Computed values

GeLi2O3 (Cmc2_1, orthorhombic) ((010) in-plane biaxial strain of +1%, no out-of-plane cell relaxation) was studied in PBE+D3(BJ) (remark: doubtful), where its reciprocal of the direction-averaged inverse hole effective mass equals 3.094 m0.
GeIn2O7Si (Cm, monoclinic) was studied in r²SCAN (remark: doubtful), where its reciprocal of the direction-averaged inverse hole effective mass equals 2.226 m0.
KLiO6Ta2 (R3, rhombohedral) was studied in GGA-PBE, where its reciprocal of the direction-averaged inverse hole effective mass equals 1.677 m0.
wurtzite BP (P63mc) was studied in SCAN, where its reciprocal of the direction-averaged inverse hole effective mass equals 0.356 m0.
AlNbO4 (P-4m2, tetragonal) (external pressure of 12 GPa) was studied in GGA-PBEsol (remark: doubtful), where its reciprocal of the direction-averaged inverse hole effective mass equals 1.075 m0.
AlGa2P3 (I-4m2) was studied in mBJ, where its reciprocal of the direction-averaged inverse hole effective mass equals 0.330 m0.
Within LDA, rhombohedral CdO3Sn (+0.8% [0001] uniaxial strain) (remark: doubtful) is found to have a reciprocal of the direction-averaged inverse hole effective mass of 2.380 m0.
Within GGA-PBE, HfO4Zr (P2_1/c, monoclinic) ([001], [010] shear strain component = +2.25%) is found to have a reciprocal of the direction-averaged inverse hole effective mass of 1.888 m0.
Li2NbO6Ta (R-3, rhombohedral) was studied in GGA-PBEsol, where its reciprocal of the direction-averaged inverse hole effective mass equals 1.769 m0.
BaHf2O6Pb (P4/mmm, tetragonal) was studied in GGA-PBE (remark: doubtful), where its reciprocal of the direction-averaged inverse hole effective mass equals 1.497 m0.
Within GGA-PBE, K2NbO6Ta (Amm2, orthorhombic) (remark: doubtful) is found to have a reciprocal of the direction-averaged inverse hole effective mass of 1.541 m0.
Within LDA, BiO2Rb (R-3m, rhombohedral) (remark: doubtful) is found to have a reciprocal of the direction-averaged inverse hole effective mass of 1.786 m0.
Hf3N4O6Zr3 (Cm, monoclinic) ([001], [100] shear strain component = +0.75%) was studied in r²SCAN (remark: doubtful), where its reciprocal of the direction-averaged inverse hole effective mass equals 1.398 m0.
GeHf3O8 (P2/m) was studied in GGA-PBEsol, where its reciprocal of the direction-averaged inverse hole effective mass equals 1.884 m0.
montroydite (HgO) (Pnma) was studied in r²SCAN+D3(BJ), where its reciprocal of the direction-averaged inverse hole effective mass equals 1.256 m0.
Li2ZnSnSe4 (I-4) (+2% biaxial strain in the (001) plane) was studied in GLLB-SC, where its reciprocal of the direction-averaged inverse hole effective mass equals 0.518 m0.
Within GGA-PBEsol, NbO10Ta3 (Pm, monoclinic) (remark: doubtful) is found to have a reciprocal of the direction-averaged inverse hole effective mass of 2.155 m0.
Au2PbS3 (Cc, monoclinic) (+0.5% [010] uniaxial strain) was studied in GGA-PBE, where its reciprocal of the direction-averaged inverse hole effective mass equals 0.382 m0.
Within GGA-PBEsol, In2N5Sc3 (R-3m, rhombohedral) ((0001) in-plane biaxial strain of +3%, no out-of-plane cell relaxation) is found to have a reciprocal of the direction-averaged inverse hole effective mass of 0.574 m0, an E_strain of 30.57 meV/atom and a ⟨σ∥⟩ (tension positive) of 13.26 GPa.
NbO5Ta (C2/m, monoclinic) (-3.6% [010] uniaxial strain) was studied in GGA-PBEsol, where its reciprocal of the direction-averaged inverse hole effective mass equals 1.770 m0, its E_strain equals 21.82 meV/atom and its uniaxial tensile stress (negative in compression) equals -10.29 GPa.
Within PBE+D3(BJ), GeO12SiSn2Zn4 (R3, rhombohedral) (external pressure of 10 GPa) is found to have a reciprocal of the direction-averaged inverse hole effective mass of 2.489 m0.
Within LDA, BiFTe (P6_3mc, hexagonal) is found to have a reciprocal of the direction-averaged inverse hole effective mass of 0.438 m0.
Within SCAN, InN2Sc (P3m1, trigonal) (remark: doubtful) is found to have a reciprocal of the direction-averaged inverse hole effective mass of 0.566 m0.
B3GaN2P2 (Pmm2, orthorhombic) (external pressure of 2 GPa) was studied in rVV10, where its reciprocal of the direction-averaged inverse hole effective mass equals 0.387 m0.
Ruddlesden–Popper Li2Nb2O7Sr (I4/mmm, tetragonal) (+1.5% strain along [001], no Poisson relaxation) was studied in GGA-PBE, where its reciprocal of the direction-averaged inverse hole effective mass equals 1.775 m0, its E_strain equals 0.569 meV/atom and its uniaxial tensile stress (negative in compression) equals 1.443 GPa.
Within GGA-PBEsol, FeO4Ta (F222, orthorhombic) (remark: doubtful) is found to have a reciprocal of the direction-averaged inverse hole effective mass of 1.279 m0.
AlGeLaO6Ti (F-43m, cubic) (in the LaSnAlTiO6 lattice) was studied in GGA-PBEsol (remark: doubtful), where its reciprocal of the direction-averaged inverse hole effective mass equals 1.228 m0.
Within PBE+D3(BJ), O2Si (P6_222, hexagonal) (+1.5% strain along [1-100], no Poisson relaxation) (remark: doubtful) is found to have a reciprocal of the direction-averaged inverse hole effective mass of 3.008 m0.
A sheet of Al2SSe was studied in r²SCAN+D4 (remark: doubtful), where its reciprocal of the direction-averaged inverse hole effective mass equals 2.628 m0.
AlAs5Ga5P (P3m1, trigonal) (+1.5% [1-100] uniaxial strain) was studied in GGA-PBE, where its reciprocal of the direction-averaged inverse hole effective mass equals 0.086 m0, its E_strain equals 1.664 meV/atom and its uniaxial tensile stress (negative in compression) equals 1.627 GPa.
rhombohedral BaO3Ti was studied in GLLB-SC (remark: doubtful), where its reciprocal of the direction-averaged inverse hole effective mass equals 1.437 m0.
Within GGA-PBEsol, GaInO3 (C2/m, monoclinic) (remark: doubtful) is found to have a reciprocal of the direction-averaged inverse hole effective mass of 0.607 m0.